three-coordinated Ge defect (2 × Ge, 1 × O neighbors) near the interface of Ge(001) with GeO2, 0.9 Å into the Ge from interface 1, total charge 0, reaction: among the atoms of Ge-H + HCl, a step that breaks Ge-H and O-H and forms Ge-Cl and H-H by r2SCAN+rVV10 (remark: one path at one site in one model; not checked against measurements) => energy of the initial state with respect to a lone neutral passivated site and a free HCl molecule -0.02 eV
Si dangling bond back-bonded to three N atoms near the interface of Si3N4 on the polar faces of Al0.25Ga0.75N, 1.0 Å into the amorphous Si3N4 from interface 2, the N face, (000-1), of Al0.25Ga0.75N against Si3N4, total charge 0, reaction: Si-H + HCl → Si-Cl + H2 by HSE06 (remark: one path at one site in one model; not checked against measurements) => energy of the initial state with respect to a lone neutral passivated site and a free HCl molecule 1.65 eV, transition-state energy ETS referenced to the isolated neutral passivated dangling bond and HCl(g) 2.29 eV, E_final − [E(isolated neutral passivated site) + E(HCl, gas)] 1.52 eV, ΔE_rxn (separated reactants → separated products) 0.23 eV
silicon dangling bond back-bonded to three oxygen atoms near the interface of SiO2 with Si0.5Ge0.5(001) coherently strained to Si, 3.6 Å into the amorphous SiO2 from interface 2, total charge 0, reaction: Si-H + HCl → Si-Cl + H2 by r2SCAN+rVV10 (remark: one path at one site in one model; not checked against measurements) => energy of the initial state with respect to a lone neutral passivated site and a free HCl molecule -0.33 eV, transition-state energy ETS referenced to the isolated neutral passivated dangling bond and HCl(g) 1.24 eV, ΔE_rxn (separated reactants → separated products) -1.03 eV